Relaxed structures from a DFT study of these cases:
- an As vacancy with added H near the interface of Al2O3 on Ga-terminated GaAs(001)
- an As vacancy near the interface of Al2O3 on Ga-terminated GaAs(001)

They can include metastable forms and reference structures, such as a clean host or a free molecule. Learned potentials proposed many of the starting structures, and made any amorphous part.

A periodic cell (Al56As47Ga56H2O95, charge +1), relaxed in r2SCAN:
256
Lattice="11.3358 0 0 0 11.3358 0 -0.0466 0.1965 31.2178" pbc="T T T"
Ga 8.64 8.719 0.18
Ga 2.58 8.838 0.247
Ga 8.182 2.755 0.276
Ga 0.108 11.289 0.306
Ga 5.28 0.504 0.444
Ga 5.704 5.439 0.377
Ga 2.952 3.033 0.85
As 9.803 4.331 1.409
As 6.998 7.285 1.438
As 1.255 7.179 1.487
As 4.09 10.123 1.681
As 9.877 10.1 1.741
As 1.345 1.498 1.78
As 6.949 1.489 1.874
As 4.365 4.448 2.088
Ga 8.421 5.802 2.904
Ga 11.219 3.025 3.002
Ga 11.284 8.581 3.049
Ga 5.587 8.662 2.98
Ga 2.674 5.897 3.078
Ga 2.751 0.138 3.211
Ga 8.435 0.089 3.198
Ga 5.72 2.969 3.393
As 9.815 7.189 4.435
As 9.831 1.626 4.498
As 1.297 4.412 4.475
As 4.143 7.307 4.464
As 1.307 10.033 4.529
As 6.965 10.016 4.522
As 4.164 1.554 4.621
As 7.129 4.5 4.579
Ga 11.241 0.169 5.9
Ga 2.712 3.012 5.946
Ga 11.23 5.822 5.908
Ga 5.571 5.877 5.889
Ga 8.416 8.612 5.898
Ga 2.754 8.681 5.947
Ga 5.585 0.129 5.985
Ga 8.475 3.035 5.979
As 7.015 1.599 7.337
As 4.158 4.452 7.311
As 1.315 7.257 7.332
As 9.823 10.076 7.303
As 1.297 1.578 7.356
As 9.853 4.444 7.402
As 6.971 7.267 7.351
As 4.135 10.091 7.396
Ga 8.439 0.177 8.733
Ga 5.565 3.019 8.725
Ga 2.742 5.853 8.741
Ga 2.699 0.169 8.802
Ga 11.232 2.99 8.793
Ga 8.4 5.876 8.77
Ga 5.571 8.693 8.782
Ga 11.242 8.69 8.755
As 1.321 4.435 10.142
As 6.987 4.436 10.15
As 4.153 1.599 10.151
As 9.816 1.562 10.215
As 4.116 7.306 10.184
As 9.808 7.316 10.195
As 7.021 10.122 10.153
As 1.247 10.113 10.258
Ga 5.642 0.23 11.541
Ga 2.692 2.986 11.536
Ga 5.565 5.874 11.521
Ga 11.246 5.863 11.543
Ga 8.374 2.998 11.577
Ga 2.67 8.68 11.649
Ga 8.444 8.798 11.633
Ga 11.152 0.17 11.761
As 9.884 4.387 12.918
As 4.068 4.491 12.851
As 7.055 7.279 12.949
As 6.938 1.661 13.025
As 4.186 10.188 12.962
As 1.356 1.594 13.056
As 1.209 7.262 13.08
As 9.645 10.191 13.291
Ga 5.3 8.421 14.126
Ga 5.376 3.093 14.288
Ga 8.524 5.827 14.292
Ga 11.292 3.061 14.44
Ga 2.669 5.746 14.363
Ga 2.885 0.278 14.49
Ga 11.182 8.73 14.571
Ga 8.101 0.343 14.8
As 6.929 4.516 15.5
As 4.084 7.158 15.744
As 1.546 10.053 15.798
As 9.885 1.73 15.903
As 9.826 7.049 15.941
As 4.183 1.766 15.954
As 1.443 4.316 15.95
Ga 6.325 0.632 16.621
Ga 0.107 0.212 17.021
Ga 8.286 3.266 16.985
Ga 5.571 5.768 17.049
Ga 0.253 5.915 17.331
Ga 2.736 8.422 17.332
Ga 2.408 2.689 17.635
O 5.397 10.85 17.667
O 7.159 2.011 17.818
H 4.771 4.774 17.945
Ga 8.522 6.622 17.96
O 1.063 7.561 17.965
O 6.649 6.948 18.076
O 1.274 1.216 18.23
O 8.794 4.635 18.223
O 10.969 10.38 18.384
O 4.099 8.347 18.674
O 0.045 4.845 18.882
Al 0.104 8.757 18.945
O 2.749 3.798 19.125
O 9.666 7.536 19.133
Al 5.55 10.764 19.334
O 1.812 9.77 19.388
Al 7.215 2.169 19.584
Al 9.864 4.063 19.614
Al 5.908 7.773 19.587
Al 0.987 11.347 19.598
O 6.548 9.418 19.87
O 9 2.4 19.987
O 6.419 3.676 20.043
O 6.733 0.549 20.111
Al 3.251 9.01 20.094
Al 4.374 3.879 20.158
Al 1.284 4.437 20.208
O 4.982 5.617 20.457
O 7.294 6.935 20.515
O 4.149 10.643 20.482
O 0.225 3.034 20.627
O 2.304 7.491 20.693
O 11.26 8.641 20.749
O 10.835 11.395 20.703
O 4.309 2.272 20.777
Al 7.007 5.191 20.827
Al 8.926 7.618 20.77
O 8.971 4.957 20.893
O 1.914 0.756 21.056
O 4.662 8.114 21.069
Al 7.445 10.498 21.098
Al 9.736 1.349 21.21
Al 3.641 6.487 21.235
O 8.787 9.335 21.199
Al 3.675 0.814 21.36
O 2.761 4.827 21.373
O 0.277 5.543 21.39
Al 0.742 7.25 21.493
Al 10.384 9.935 21.639
Al 0.962 2.008 21.861
O 8.538 0.361 22.047
O 9.761 7.105 22.296
Al 10.006 5.267 22.361
Al 5.204 9.03 22.505
O 6.755 5.119 22.589
O 6.439 10.312 22.61
O 10.735 1.696 22.683
O 1.976 2.864 22.994
O 3.641 6.624 23.045
O 4.043 0.591 23.131
O 6.687 2.029 23.194
Al 2.824 4.461 23.169
O 1.035 7.609 23.192
O 6.225 7.741 23.211
O 9.056 3.748 23.272
O 10.817 9.828 23.326
Al 5.422 6.066 23.429
Al 7.279 3.686 23.494
O 3.72 9.282 23.492
O 4.532 4.372 23.589
Al 7.681 0.254 23.657
Al 10.655 7.436 23.916
Al 9.848 2.367 24.035
O 10.724 5.645 24.017
Al 2.625 7.846 23.973
Al 5.295 1.44 24.071
O 1.573 0.664 24.289
Al 7.341 8.595 24.274
Al 3.093 10.847 24.307
O 8.319 10.053 24.43
Al 0.439 10.677 24.502
Al 1.517 2.596 24.722
O 8.741 1.277 24.812
O 1.964 4.489 24.787
O 8.838 7.672 24.804
O 1.822 9.604 24.975
O 6.418 0.361 25.091
O 11.114 2.968 25.075
O 6.811 4.09 25.141
O 5.33 6.167 25.164
O 4.601 2.486 25.296
Al 4.998 4.295 25.344
Al 10.921 4.711 25.457
Al 9.569 9.356 25.521
O 11.052 8.141 25.594
O 2.352 7.129 25.662
O 6.179 8.864 25.664
O 4.001 11.308 25.794
O 10.669 10.754 25.872
O 9.387 5.097 26.339
Al 1.348 8.459 26.288
Al 5.643 10.46 26.322
Al 7.763 1.099 26.37
O 2.023 2.227 26.425
Al 2.265 5.416 26.424
Al 5.87 7.252 26.393
Al 3.7 1.633 26.503
O 3.847 4.631 26.632
Al 8.975 7.043 26.585
Al 7.599 4.512 26.71
O 0.535 5.133 26.882
O 7.353 6.458 26.878
O 7.929 2.72 27.01
O 8.906 8.896 27.101
O 6.664 11.446 27.544
O 4.644 7.189 27.625
Al 10.535 11.069 27.603
O 9.047 0.634 27.818
Al 0.843 2.281 27.805
O 6.061 4.471 27.782
O 2.084 9.047 27.789
O 4.788 9.808 27.804
O 0.688 0.547 28.086
O 4.356 1.626 28.118
O 10.642 3.099 28.062
Al 10.353 5.119 28.14
O 9.931 6.884 28.069
Al 4.455 5.459 28.17
Al 8.977 2.605 28.435
O 2.653 5.623 28.421
Al 3.728 8.494 28.393
O 11.011 9.679 28.551
O 8.569 4.462 28.748
Al 4.815 11.278 28.738
Al 9.655 8.54 28.802
Al 1.428 10.364 28.955
O 1.906 2.907 29.076
Al 7.682 11.428 29.187
Al 6.867 4.771 29.306
O 3.032 11.312 29.306
Al 3.172 1.749 29.47
Al 1.709 4.708 29.568
O 0.027 5.287 29.652
O 8.404 9.818 29.704
O 5.373 5.732 29.764
O 8.239 1.832 29.887
O 6.002 11.432 30.039
O 3.506 8.454 30.077
H 10.723 0.94 30.368
O 9.78 7.743 30.513
O 1.179 10.171 30.734
O 4.012 2.042 30.972
O 6.942 4.277 30.981
O 2.255 4.63 31.161
Ga 10.839 6.284 31.173

A periodic cell (Al56As47Ga56H2O95, net moment 1 μB), relaxed in r2SCAN:
256
Lattice="11.3358 0 0 0 11.3358 0 -0.0466 0.1965 31.2178" pbc="T T T"
Ga 8.639 8.718 0.182
Ga 2.574 8.837 0.246
Ga 8.179 2.754 0.276
Ga 0.105 11.29 0.308
Ga 5.278 0.502 0.447
Ga 5.705 5.437 0.375
Ga 2.951 3.033 0.854
As 9.801 4.329 1.408
As 6.998 7.282 1.438
As 1.254 7.178 1.487
As 4.087 10.119 1.68
As 9.877 10.098 1.742
As 1.345 1.497 1.78
As 6.948 1.487 1.873
As 4.367 4.448 2.087
Ga 8.422 5.799 2.911
Ga 11.219 3.023 3.007
Ga 5.587 8.66 2.984
Ga 2.676 5.897 3.084
Ga 11.285 8.58 3.055
Ga 2.751 0.136 3.216
Ga 8.435 0.086 3.203
Ga 5.721 2.968 3.397
As 9.818 7.186 4.438
As 9.831 1.623 4.498
As 1.3 4.41 4.475
As 4.146 7.306 4.465
As 1.309 10.031 4.532
As 6.965 10.012 4.524
As 4.166 1.552 4.623
As 7.13 4.496 4.582
Ga 11.239 0.167 5.908
Ga 11.235 5.822 5.917
Ga 5.574 5.877 5.899
Ga 8.417 8.607 5.908
Ga 5.586 0.126 5.995
Ga 2.716 3.011 5.955
Ga 8.477 3.029 5.987
Ga 2.759 8.68 5.956
As 7.019 1.593 7.342
As 4.163 4.45 7.316
As 1.323 7.255 7.335
As 9.824 10.073 7.306
As 1.299 1.576 7.356
As 9.857 4.439 7.401
As 6.975 7.263 7.359
As 4.138 10.088 7.402
Ga 8.434 0.164 8.748
Ga 5.575 3.02 8.738
Ga 2.695 0.165 8.814
Ga 11.236 2.988 8.801
Ga 2.756 5.859 8.757
Ga 8.404 5.865 8.784
Ga 5.578 8.692 8.8
Ga 11.251 8.691 8.764
As 4.156 1.597 10.146
As 1.328 4.436 10.142
As 9.82 1.556 10.213
As 6.988 4.435 10.166
As 4.128 7.307 10.199
As 9.819 7.309 10.189
As 7.025 10.115 10.173
As 1.258 10.104 10.267
Ga 2.701 2.986 11.538
Ga 5.603 0.206 11.561
Ga 8.379 2.987 11.585
Ga 5.594 5.905 11.561
Ga 11.254 5.863 11.553
Ga 2.71 8.696 11.685
Ga 8.438 8.751 11.65
Ga 11.157 0.165 11.762
As 4.075 4.497 12.843
As 9.895 4.379 12.921
As 6.936 1.638 13.015
As 7.03 7.307 12.99
As 4.23 10.134 12.998
As 1.361 1.595 13.051
As 1.221 7.267 13.08
As 9.652 10.174 13.281
Ga 5.393 3.097 14.269
Ga 8.527 5.851 14.257
Ga 2.913 0.26 14.441
Ga 11.304 3.058 14.447
Ga 2.703 5.776 14.368
Ga 5.701 8.798 14.488
Ga 11.2 8.737 14.581
Ga 8.072 0.28 14.79
As 6.944 4.517 15.481
As 4.177 7.186 15.649
As 1.588 10.047 15.797
As 9.893 1.696 15.878
As 4.178 1.774 15.924
As 9.827 7.053 15.941
As 1.45 4.338 15.951
Ga 6.3 0.626 16.601
Ga 8.292 3.235 16.94
Ga 0.158 0.229 17.005
Ga 5.541 5.755 17.019
Ga 0.243 5.927 17.345
Ga 2.829 8.333 17.254
Ga 2.416 2.722 17.625
O 5.358 10.891 17.686
O 7.17 1.994 17.802
H 4.803 4.723 17.949
Ga 8.481 6.601 17.928
O 1.118 7.565 17.97
O 6.614 6.924 18.078
O 1.304 1.244 18.235
O 8.761 4.615 18.186
O 11.033 10.414 18.393
O 4.127 8.348 18.674
O 0.028 4.808 18.881
Al 0.3 8.843 18.946
O 2.759 3.805 19.148
O 9.576 7.429 19.149
Al 5.554 10.791 19.343
O 1.847 9.816 19.439
Al 7.242 2.168 19.558
Al 9.803 4.109 19.584
Al 5.892 7.806 19.552
Al 1.006 11.399 19.608
O 6.549 9.438 19.862
O 9.014 2.415 19.988
O 6.418 3.67 20.003
O 6.747 0.564 20.115
Al 4.444 3.83 20.062
Al 3.276 9.003 20.095
Al 1.258 4.418 20.228
O 4.938 5.544 20.506
O 7.209 6.948 20.546
O 4.175 10.635 20.515
O 0.252 2.997 20.672
O 2.298 7.494 20.675
O 11.257 8.625 20.704
O 10.849 11.403 20.712
O 4.325 2.258 20.759
Al 6.947 5.199 20.826
Al 8.863 7.601 20.755
O 8.905 4.962 20.888
O 1.933 0.753 21.085
O 4.656 8.096 21.062
Al 7.456 10.509 21.091
Al 9.763 1.371 21.216
Al 3.608 6.459 21.243
O 8.784 9.336 21.176
Al 3.691 0.812 21.368
O 2.639 4.88 21.437
O 0.191 5.551 21.353
Al 0.728 7.233 21.459
Al 10.388 9.917 21.601
Al 0.983 1.99 21.905
O 8.546 0.377 22.043
Al 9.96 5.281 22.344
O 9.705 7.117 22.296
Al 5.199 9.031 22.483
O 6.727 5.11 22.595
O 6.449 10.308 22.608
O 10.747 1.677 22.717
O 1.999 2.844 23.035
O 4.046 0.602 23.142
O 3.641 6.647 23.052
O 6.68 2.03 23.197
Al 2.791 4.465 23.188
O 1.021 7.596 23.164
O 6.21 7.747 23.217
O 9.047 3.741 23.26
O 10.811 9.805 23.3
Al 5.402 6.074 23.432
Al 7.273 3.687 23.491
O 3.715 9.295 23.476
Al 7.681 0.26 23.647
O 4.498 4.383 23.614
Al 10.635 7.445 23.887
Al 9.841 2.371 24.041
O 10.697 5.653 24.002
Al 2.608 7.859 23.955
Al 5.295 1.445 24.081
O 1.563 0.653 24.295
Al 7.33 8.609 24.262
Al 3.089 10.848 24.301
O 8.317 10.061 24.428
Al 0.425 10.664 24.476
Al 1.5 2.588 24.74
O 8.733 1.281 24.814
O 1.911 4.501 24.801
O 8.819 7.681 24.807
O 1.813 9.591 24.951
O 6.414 0.36 25.094
O 11.101 2.97 25.091
O 6.812 4.089 25.141
O 5.339 6.167 25.171
O 4.611 2.487 25.315
Al 4.999 4.301 25.352
Al 10.94 4.726 25.441
Al 9.556 9.351 25.517
O 11.04 8.135 25.58
O 2.342 7.132 25.653
O 6.179 8.87 25.667
O 3.992 11.307 25.796
O 10.668 10.744 25.859
O 9.391 5.101 26.332
Al 1.335 8.459 26.275
Al 5.637 10.462 26.321
Al 7.757 1.098 26.367
O 2.021 2.224 26.432
Al 2.253 5.428 26.426
Al 5.875 7.255 26.394
Al 3.698 1.631 26.507
O 3.832 4.638 26.628
Al 8.975 7.042 26.579
Al 7.602 4.514 26.708
O 0.526 5.146 26.89
O 7.354 6.459 26.89
O 7.923 2.718 27.011
O 8.905 8.9 27.103
O 6.658 11.447 27.546
O 4.641 7.193 27.621
Al 10.529 11.062 27.591
O 9.044 0.63 27.811
Al 0.836 2.278 27.81
O 6.052 4.471 27.772
O 2.076 9.051 27.774
O 4.782 9.81 27.804
O 0.679 0.544 28.08
O 4.354 1.628 28.122
O 10.638 3.099 28.066
Al 10.351 5.122 28.132
O 9.928 6.887 28.067
Al 4.448 5.464 28.165
Al 8.973 2.605 28.432
O 2.647 5.629 28.424
Al 3.718 8.497 28.383
O 11.008 9.677 28.547
O 8.561 4.464 28.737
Al 4.812 11.279 28.739
Al 9.65 8.539 28.801
Al 1.421 10.363 28.951
O 1.901 2.906 29.077
Al 7.679 11.427 29.186
Al 6.86 4.771 29.296
O 3.025 11.313 29.301
Al 3.168 1.75 29.473
Al 1.703 4.709 29.567
O 0.021 5.287 29.65
O 8.401 9.818 29.704
O 5.369 5.732 29.759
O 8.235 1.83 29.882
O 5.999 11.43 30.04
O 3.489 8.458 30.066
H 10.721 0.937 30.366
O 9.778 7.743 30.511
O 1.174 10.171 30.73
O 4.01 2.041 30.972
O 6.939 4.273 30.97
O 2.255 4.628 31.158
Ga 10.835 6.283 31.175

A periodic cell (Al56As47Ga56H2O95, charge -1), relaxed in r2SCAN:
256
Lattice="11.3358 0 0 0 11.3358 0 -0.0466 0.1965 31.2178" pbc="T T T"
Ga 8.636 8.716 0.181
Ga 2.569 8.836 0.243
Ga 8.176 2.754 0.276
Ga 0.102 11.289 0.307
Ga 5.276 0.499 0.45
Ga 5.704 5.433 0.372
Ga 2.948 3.032 0.855
As 9.799 4.326 1.403
As 6.996 7.276 1.433
As 1.252 7.175 1.484
As 4.083 10.114 1.677
As 9.874 10.094 1.739
As 1.342 1.494 1.777
As 6.946 1.483 1.871
As 4.366 4.444 2.086
Ga 8.419 5.792 2.916
Ga 11.214 3.017 3.01
Ga 5.583 8.653 2.985
Ga 2.672 5.893 3.088
Ga 11.28 8.575 3.058
Ga 2.746 0.13 3.218
Ga 8.429 0.079 3.206
Ga 5.716 2.961 3.401
As 9.815 7.178 4.437
As 9.826 1.615 4.495
As 1.296 4.403 4.473
As 4.143 7.3 4.465
As 1.304 10.025 4.532
As 6.96 10.002 4.521
As 4.161 1.544 4.623
As 7.127 4.488 4.583
Ga 11.23 0.157 5.915
Ga 11.233 5.813 5.925
Ga 5.57 5.868 5.908
Ga 8.41 8.596 5.914
Ga 5.578 0.114 6.001
Ga 2.711 3.003 5.962
Ga 8.472 3.017 5.994
Ga 2.755 8.673 5.963
As 7.015 1.576 7.341
As 4.159 4.441 7.318
As 1.321 7.245 7.337
As 9.814 10.061 7.306
As 1.29 1.568 7.355
As 9.853 4.428 7.4
As 6.971 7.251 7.363
As 4.132 10.078 7.407
Ga 5.573 3.005 8.745
Ga 8.419 0.142 8.762
Ga 2.68 0.155 8.824
Ga 11.23 2.979 8.812
Ga 8.4 5.847 8.798
Ga 2.759 5.855 8.77
Ga 5.572 8.68 8.815
Ga 11.244 8.68 8.773
As 4.144 1.589 10.142
As 1.323 4.43 10.144
As 9.813 1.538 10.212
As 6.983 4.413 10.171
As 4.127 7.295 10.211
As 9.815 7.296 10.19
As 7.012 10.1 10.188
As 1.249 10.088 10.27
Ga 2.701 2.986 11.546
Ga 5.545 0.168 11.577
Ga 8.37 2.96 11.598
Ga 5.621 5.911 11.583
Ga 11.252 5.857 11.568
Ga 2.731 8.717 11.711
Ga 8.411 8.702 11.672
Ga 11.147 0.149 11.77
As 4.069 4.504 12.841
As 9.894 4.357 12.924
As 1.359 1.584 13.047
As 6.909 1.602 13.007
As 6.981 7.323 13.035
As 4.277 10.061 13.05
As 1.229 7.263 13.083
As 9.635 10.157 13.28
Ga 8.502 5.849 14.218
Ga 5.386 3.088 14.253
Ga 2.923 0.219 14.4
Ga 2.737 5.806 14.4
Ga 11.307 3.043 14.458
Ga 11.2 8.735 14.576
Ga 7.992 0.216 14.81
Ga 6.015 9.067 14.764
As 6.933 4.507 15.471
As 4.248 7.24 15.595
As 1.588 10.041 15.799
As 9.884 1.67 15.862
As 4.154 1.768 15.9
As 9.825 7.031 15.923
As 1.453 4.341 15.95
Ga 6.284 0.678 16.616
Ga 8.296 3.226 16.911
Ga 0.172 0.24 17.002
Ga 5.511 5.758 16.998
Ga 2.861 8.283 17.217
Ga 0.235 5.918 17.348
Ga 2.414 2.728 17.616
O 5.34 10.945 17.711
O 7.173 2.015 17.819
Ga 8.458 6.614 17.889
H 4.826 4.704 17.974
O 1.128 7.552 17.978
O 6.596 6.92 18.076
O 1.316 1.251 18.248
O 8.728 4.627 18.158
O 11.059 10.423 18.404
O 4.145 8.35 18.672
O 0.006 4.775 18.89
Al 0.357 8.862 18.936
O 9.536 7.394 19.149
O 2.75 3.803 19.162
Al 5.564 10.812 19.356
Al 5.887 7.827 19.526
O 1.872 9.831 19.454
Al 7.261 2.18 19.565
Al 9.746 4.155 19.553
Al 1.02 11.41 19.611
O 6.556 9.452 19.862
O 9.029 2.441 19.996
O 6.425 3.671 20.012
Al 4.462 3.814 20.017
O 6.762 0.578 20.129
Al 3.29 8.997 20.089
Al 1.239 4.386 20.24
O 4.922 5.513 20.534
O 4.204 10.621 20.549
O 7.171 6.964 20.558
O 4.332 2.249 20.737
O 0.283 2.952 20.724
O 2.3 7.492 20.666
Al 8.835 7.597 20.744
O 11.263 8.618 20.682
O 10.868 11.409 20.722
Al 6.912 5.215 20.828
O 8.872 4.983 20.885
O 1.956 0.727 21.113
O 4.654 8.086 21.057
Al 7.477 10.525 21.088
Al 9.808 1.404 21.218
Al 3.597 6.448 21.243
O 8.791 9.34 21.167
O 0.161 5.548 21.34
Al 3.711 0.809 21.37
Al 0.727 7.222 21.437
O 2.594 4.899 21.464
Al 10.399 9.911 21.581
Al 1.018 1.957 21.949
O 8.568 0.4 22.039
Al 9.944 5.291 22.331
O 9.687 7.127 22.289
Al 5.2 9.047 22.457
O 6.724 5.121 22.604
O 6.47 10.311 22.611
O 10.773 1.652 22.755
O 4.061 0.611 23.149
O 2.033 2.835 23.063
O 3.641 6.655 23.054
O 1.02 7.593 23.146
O 6.686 2.038 23.198
O 9.055 3.736 23.246
Al 2.787 4.475 23.196
O 6.2 7.763 23.216
O 10.81 9.787 23.289
Al 5.398 6.088 23.431
Al 7.28 3.696 23.485
O 3.718 9.306 23.464
Al 7.693 0.277 23.637
O 4.492 4.393 23.627
Al 10.63 7.461 23.865
Al 2.604 7.87 23.94
Al 9.849 2.376 24.046
O 10.684 5.665 23.994
Al 5.303 1.457 24.087
Al 7.325 8.636 24.244
O 1.567 0.651 24.291
Al 3.095 10.853 24.293
O 8.322 10.08 24.428
Al 0.423 10.665 24.456
O 8.734 1.294 24.818
Al 1.5 2.595 24.75
O 1.887 4.518 24.805
O 8.811 7.699 24.801
O 1.812 9.59 24.935
O 6.419 0.37 25.095
O 11.103 2.979 25.102
O 6.824 4.095 25.139
O 5.351 6.174 25.172
O 4.626 2.495 25.327
Al 5.011 4.312 25.356
Al 10.959 4.743 25.429
Al 9.556 9.357 25.508
O 2.342 7.14 25.646
O 11.037 8.135 25.572
O 6.184 8.883 25.666
O 10.675 10.746 25.848
O 3.992 11.311 25.795
O 9.401 5.109 26.326
Al 1.332 8.465 26.263
Al 5.639 10.471 26.318
Al 7.757 1.104 26.364
O 2.026 2.228 26.434
Al 2.253 5.442 26.425
Al 5.886 7.267 26.39
Al 3.704 1.635 26.507
O 3.83 4.65 26.621
Al 8.984 7.051 26.568
Al 7.613 4.522 26.705
O 0.528 5.16 26.894
O 7.364 6.469 26.891
O 7.923 2.723 27.011
O 8.911 8.912 27.099
O 6.658 11.454 27.547
O 4.646 7.203 27.614
Al 10.529 11.061 27.58
O 9.046 0.632 27.803
Al 0.835 2.281 27.808
O 6.052 4.481 27.761
O 2.075 9.06 27.761
O 4.783 9.818 27.8
O 0.676 0.547 28.073
O 4.356 1.634 28.123
O 10.639 3.104 28.065
Al 10.354 5.131 28.124
O 9.931 6.896 28.06
Al 4.45 5.474 28.159
Al 8.974 2.609 28.43
O 2.65 5.639 28.422
Al 3.716 8.504 28.373
O 11.009 9.681 28.542
O 8.56 4.471 28.728
Al 4.813 11.284 28.738
Al 9.65 8.545 28.798
Al 1.42 10.366 28.946
O 1.902 2.911 29.071
Al 7.68 11.43 29.184
Al 6.858 4.774 29.289
O 3.023 11.319 29.293
Al 3.167 1.754 29.472
Al 1.704 4.715 29.562
O 0.022 5.292 29.645
O 8.4 9.82 29.699
O 5.369 5.734 29.753
O 8.236 1.831 29.876
O 5.999 11.431 30.039
O 3.478 8.463 30.054
H 10.719 0.936 30.363
O 9.775 7.745 30.505
O 1.172 10.174 30.723
O 4.008 2.04 30.97
O 6.933 4.267 30.959
O 2.259 4.626 31.15
Ga 10.833 6.284 31.174
